The Mg–H complex (Mg_Ga–H_i) in beta-Ga2O3 (charge state 0, 6-fold coordinated Ga site, C1 symmetry) was studied in RPBE at r²SCAN's lattice, where its hydrogen–oxygen bond distance in the defect center equals 0.993 angstrom and its d(H···O) from the defect H to the closest acceptor it faces equals 1.783 angstrom. The Sn–H complex (Sn_Hf–H_i) in monoclinic HfO2 (C1 geometry, q = +1) was studied in RPBE at r²SCAN's lattice, where its hydrogen–oxygen bond distance in the defect center equals 0.983 angstrom and its d(H···O) from the defect H to the closest acceptor it faces equals 1.979 angstrom. Within RPBE at r²SCAN's lattice, Al on Ga's site next to interstitial H in InGaZnO4 (P2/m) (Ga and Zn ordered in rows, charge +1, C1 but nearly Cs symmetry) is found to have a hydrogen–oxygen bond distance in the defect center of 0.977 angstrom, a d(H···O) from the defect H to the closest acceptor it faces of 2.087 angstrom and a mean separation of the defect's aluminum atom from 3 neighbouring oxygen atoms of 1.817 angstrom. The Zr–H complex (Zr_Si–H_i) in α-quartz SiO2 (C1 geometry, q = +1) was studied in PBEsol at r²SCAN's lattice, where its hydrogen–oxygen bond distance in the defect center equals 1.022 angstrom and its d(H···O) from the defect H to the closest acceptor it faces equals 1.746 angstrom.